Formula & Space group & Case & Functional & Remark & Result \\
\hline
Zn$_{3}$AlAs$_{3}$ & P$\bar{4}$m2, no. 115 & - & r2SCAN+rVV10 & - & calculated energy gap 0.71 eV \\
Ti$_{3}$Ru$_{2}$Os$_{2}$Sb$_{2}$ & R$\bar{3}$m, no. 166 & - & DFT (r2SCAN) & - & volumetric mass density 9.56 g/cm³; E$_{hull}$ (compound itself excluded from the hull) 110 meV/atom; energy of cohesion 5.88 eV per atom; total density of states (TDOS) at E$_{F}$ 0.04 per eV per atom \\
Mn$_{3}$BeB$_{16}$ & P2/m, no. 10 & - & DFT (r2SCAN) & - & volumetric mass density 4.03 g/cm³; E$_{hull}$ (compound itself excluded from the hull) 97 meV/atom; energy of cohesion 5.73 eV per atom; total density of states (TDOS) at E$_{F}$ 0.13 per eV per atom \\
BiMnSiO$_{5}$ & C2/c, no. 15 & - & hybrid DFT (HSE06) & - & calculated direct gap E$_{g}$^dir 3.73 eV; calculated E$_{gap}$ with SO coupling 3.71 eV \\
trigonal BaTiIrO6 & P312 & - & DFT (r2SCAN) & - & shear modulus 37 GPa; tensile modulus 99 GPa \\
HgTe & P$\bar{3}$m1, no. 164 & (01$\bar{1}$2) facet & r2SCAN+rVV10 & perhaps lowered by a distortion & surface energy γ 0.18 J/m^2 \\
FeInHf$_{2}$O$_{6}$ & P6/mmm, no. 191 & - & r2SCAN+U & - & calculated energy gap 0.00 eV \\
S & P3$_{1}$21, no. 152 & (10$\bar{1}$0) facet & r2SCAN+D4 & - & surface energy γ 0.10 J/m^2 \\
Li$_{2}$Co$_{2}$Rh$_{2}$Ga$_{5}$ & R$\bar{3}$m, no. 166 & - & r2SCAN+DMFT at 600 K with a fixed double counting & - & spectral weight on magnetic ions normalised to the total at the poorer edge of the DMFT energy gap, assigned 0 if there is no gap or a broad band sets it 0.00 % \\
Ni3SiO5 & P21/m & - & r2SCAN+U & - & heat of formation -1.87 eV per atom \\
Zr$_{3}$O$_{3}$N$_{2}$ & Cmcm, no. 63 & - & DFT (r2SCAN) & - & calculated energy gap 3.26 eV \\
Ta2VBi & Cm & - & r2SCAN+rVV10 & - & average volume per atom 20.9 Å³/atom \\
InBS3 & P61 & - & r2SCAN+rVV10 & - & net magnetization 0.00 Bohr magnetons per atom \\
YFeScCrN$_{4}$ & Cmmm, no. 65 & - & DFT (r2SCAN) & - & net magnetization 0.00 Bohr magnetons per atom \\
LaYRhAl$_{4}$Si$_{2}$ & P4/nmm, no. 129 & - & DFT (r2SCAN) & - & net magnetization 0.05 Bohr magnetons per atom \\
Cs8CrO5(N3)3F & C2 & - & DFT (r2SCAN) & - & net magnetization 0.00 Bohr magnetons per atom \\
LaRuSiO5 & C2/c & - & PET-OMat, harmonic, on a structure that the potential relaxed and DFT didn't & - & wavenumber of the lowest-lying q = 0 optical phonon computed with an ML potential (negative for an unstable mode) 38 cm⁻¹; maximum phonon frequency at Γ from a machine-learned interatomic potential (no NAC) 894 cm⁻¹; minimum phonon frequency over cell-doubling q-points with a machine-learned interatomic potential (negative values denote imaginary frequencies) 37 cm⁻¹; wavenumber of the largest imaginary mode from a machine-learned force field (written as negative, 0 if absent) 0 cm⁻¹; MLIP maximum phonon frequency 904 cm⁻¹; MLIP-predicted mean phonon wavenumber 392 cm⁻¹ \\
MnTeO$_{3}$ & Pnma, no. 62 & - & r2SCAN+U & - & site magnetic moment (max.) 4.26 Bohr magnetons; saturation magnetisation μ_0M_s 0.00 T; min(E$_{non}$-FM) − E$_{FM}$ -18 meV per magnetic atom \\
NbVO$_{4}$F$_{2}$ & P1, no. 1 & - & r2SCAN+rVV10 & - & E$_{hull}$ (compound itself excluded from the hull) 9 meV/atom \\
Zn$_{2}$W$_{3}$O$_{8}$ & R3m, no. 160 & treated as non-magnetic & DFT (r2SCAN) & - & volumetric mass density 9.02 g/cm³; energy of cohesion 5.68 eV per atom \\
Na$_{2}$Cu$_{2}$F$_{7}$ & Imma, no. 74 & - & r2SCAN+U & - & volumetric mass density 3.83 g/cm³; E$_{hull}$ (compound itself excluded from the hull) -7 meV/atom \\
Ti$_{7}$TaC$_{8}$ & Fm$\bar{3}$m, no. 225 & - & DFT (r2SCAN) & - & heat of formation -0.98 eV per atom \\
TaSiO$_{4}$ & P2$_{1}$, no. 4 & - & DFT (r2SCAN) & - & volumetric mass density 6.00 g/cm³; E$_{hull}$ (compound itself excluded from the hull) 62 meV/atom; energy of cohesion 6.91 eV per atom \\
Nb2FeCo2Sb3 & R3m & - & DFT (r2SCAN) & - & calculated energy gap 0.00 eV \\
SrOs$_{2}$O$_{6}$ & R32, no. 155 & - & HSE06 fit to orders, Monte Carlo & classical, and 1990 K with the quantum factor & Néel temperature T$_{N}$ from a fit to HSE06 energies of magnetic orderings 1011 K \\
LaSbTe$_{3}$ & P2$_{1}$, no. 4 & - & r2SCAN+rVV10 & - & average volume per atom 32.6 Å³/atom \\
Cd$_{4}$TlBiAs$_{4}$ & P2/m, no. 10 & - & DFT (r2SCAN) & - & net magnetization 0.00 Bohr magnetons per atom \\
CdAuS$_{2}$ & P$\bar{1}$, no. 2 & - & DFT (r2SCAN) & - & shear modulus 17 GPa; tensile modulus 45 GPa \\
AlRuO$_{4}$ & P2$_{1}$/c, no. 14 & - & DFT (r2SCAN) & - & energy of the lowest non-altermagnetic order relative to the lowest altermagnetic order -7.2 meV per magnetic atom \\
Cu$_{4}$Si & I4/m, no. 87 & - & DFT (r2SCAN) & - & heat of formation -0.05 eV per atom \\
NiNb$_{3}$S$_{6}$ & P6$_{3}$22, no. 182 & - & DFT (r2SCAN) & - & site magnetic moment (max.) 1.21 Bohr magnetons; saturation magnetisation μ_0M_s 0.00 T; Fermi-level spin polarization magnitude 0.00 %; min(E$_{non}$-FM) − E$_{FM}$ -14 meV per magnetic atom \\
Ba$_{5}$CuC$_{2}$O$_{2}$ & C2/m, no. 12 & - & DFT (r2SCAN) & - & heat of formation -1.09 eV per atom \\